DFT results

tetragonal polymorph of HfO2 (P42/nmc) with tin replacing 6.25% of the host cations, epitaxially strained to the (111) plane of the polar phase at 0% biaxial strain, in its own lowest-energy orientation, single Hf30Sn2O64 SQS / r2SCAN meta-GGA (remark: the same calculation in r2SCAN+rVV10 missed its lab check) / energy above the polar Pca2_1 film 70.0 meV per formula unit
P21/c monoclinic phase of ZrO2 with La dopants at 6.25% of cation sites and charge-neutralizing O vacancies at 1.56% of sites, epitaxially strained to the (001) plane of the polar phase at +1% biaxial strain, in its own lowest-energy orientation, single Zr30La2O63 SQS / r2SCAN meta-GGA (remark: not checked against measurements) / energy above the polar Pca2_1 film -20.9 meV per formula unit
Hf0.5Zr0.5O2:Sn (Pca2₁, Sn on 6.25% of cation sites), epitaxially strained to the (111) plane of the polar phase at -2% biaxial strain, in its own lowest-energy orientation, single Hf15Zr15Sn2O64 SQS / r2SCAN meta-GGA (remark: not checked against measurements) / energy above the polar Pca2_1 film -0.4 meV per formula unit
HfO2:Ce (Pca2₁, Ce on 6.25% of cation sites), epitaxially strained to the (001) plane of the polar phase at +1% biaxial strain, in its own lowest-energy orientation, single Hf30Ce2O64 SQS / HSE06 on r²SCAN+rVV10 geometries (remark: not checked against measurements) / energy above the polar Pca2_1 film -3.0 meV per formula unit
antipolar orthorhombic (Pbca) Hf0.5Zr0.5O2, clamped to the polar phase's (011) plane at -2% biaxial strain, in its own lowest orientation, one quasi-random Hf16Zr16O64 cell / DFT (PBEsol) (remark: not checked against measurements) / energy above the polar Pca2_1 film -16.9 meV per formula unit
Mg-doped polar orthorhombic HfO2 (Pca2₁) with Mg on 6.25% of cation sites and charge-compensating vacancies on 3.12% of O sites, epitaxially strained to the (111) plane of the polar phase at 0% biaxial strain, in its own lowest-energy orientation, single Hf30Mg2O62 SQS / r2SCAN meta-GGA (remark: not checked against measurements) / energy above the polar Pca2_1 film 0.0 meV per formula unit
monoclinic (P21/c) ZrO2 with Zn on 3.12% of the cation sites and compensating vacancies on 1.56% of the O sites, clamped to the polar phase's (001) plane at -2% biaxial strain, in its own lowest orientation, one quasi-random Zr31ZnO63 cell / DFT (PBEsol) (remark: not checked against measurements) / energy above the polar Pca2_1 film -39.7 meV per formula unit
In-doped tetragonal (P42/nmc) ZrO2 with In on 6.25% of cation sites and compensating vacancies on 1.56% of O sites, epitaxially strained to the (111) plane of the polar phase at +2% biaxial strain, in its own lowest-energy orientation, single Zr30In2O63 SQS / HSE06 on r²SCAN+rVV10 geometries (remark: the same calculation in r2SCAN+rVV10 missed its lab check; the tetragonal cell is distorted, and is tetragonal only on average) / energy above the polar Pca2_1 film 0.9 meV per formula unit
P21/c monoclinic phase of ZrO2 with N dopants at 3.12% of anion sites and charge-neutralizing O vacancies at 1.56% of sites, epitaxially constrained to the polar phase's +2% biaxially strained (111) plane, in its own most stable orientation, Zr32O61N2 cell / DFT (PBEsol) (remark: not checked against measurements) / energy above the polar Pca2_1 film -19.4 meV per formula unit
Ca-doped antipolar orthorhombic Pbca HfO2 with 6.25% Ca on the cation sites and 3.12% charge-compensating O vacancies on the O sites, epitaxially strained to the (001) plane of the polar phase at 0% biaxial strain, in its own lowest-energy orientation, single Hf30Ca2O62 SQS / DFT (PBEsol) (remark: not checked against measurements) / energy above the polar Pca2_1 film -16.0 meV per formula unit
orthorhombic antipolar ZrO2 (space group No. 61, Pbca) containing uncompensated oxygen vacancies on 1.56% of the O sublattice, epitaxially constrained to the polar phase's +2% biaxially strained (111) plane, in its own most stable orientation, Zr32O63 cell / r2SCAN meta-GGA (remark: not checked against measurements) / energy above the polar Pca2_1 film 0.6 meV per formula unit
P21/c monoclinic phase of Hf0.5Zr0.5O2 with Ba dopants at 3.12% of cation sites and charge-neutralizing O vacancies at 1.56% of sites, epitaxially strained to the (001) plane of the polar phase at -3% biaxial strain, in its own lowest-energy orientation, single Zr16Hf15BaO63 SQS / DFT (PBEsol) (remark: not checked against measurements) / energy above the polar Pca2_1 film -29.7 meV per formula unit